In2Al5GaTeSe3S4 (space group Cm) by DFT (LDA) (remark: doubtful: it includes the strain energy of another functional's geometry) -> ΔH_f -0.7 eV per atom
Ag1 F4 Sc1 (space group P21/c) by PET-MAD-S 1.6 (machine-learned potential) -> ΔH_f -3.2 eV per atom